{"formula": "(CH3)3SiCl adsorbed on bare Ir(111)", "case": "coverage 0.98 per nm², reacted: split into SiC3H9 (on Ir) and Cl (on Ir), 1 Si-Cl bond opened", "xc": "r²SCAN+rVV10", "remark": "this method missed its lab check; other products may be lower", "reactive adsorption energy from the gas (negative if exothermic) [eV]": -1.43}
{"formula": "MoF6 on unpassivated RuO2(110)", "case": "coverage 0.85 per nm², reacted: split into MoOF4 (with O from the surface, on Ru) and 2 × F (on Ru), 2 Mo-F bonds opened", "xc": "rev-vdW-DF2", "remark": "the same calculation in r2SCAN+rVV10 missed its lab check; other products may be lower", "reactive adsorption energy from the gas (negative if exothermic) [eV]": -2.07}
{"formula": "TaCl5 adsorbed on bare Mo(110)", "case": "coverage 0.89 per nm², reacted: split into TaCl3 (on Mo) and 2 × Cl (on Mo), 2 Ta-Cl bonds opened", "xc": "r²SCAN+rVV10", "remark": "this method missed its lab check; other products may be lower", "reactive adsorption energy from the gas (negative if exothermic) [eV]": -5.43}
{"formula": "H2S on pristine hexagonal wurtzite ZnO(10-10)", "case": "coverage 0.75 per nm², reacted: split into SH (on Zn) and H (on O), 1 S-H bond opened", "xc": "ωB97M-V//r²SCAN+rVV10", "remark": "not checked against measurements", "reactive adsorption energy from the gas (negative if exothermic) [eV]": -1.98}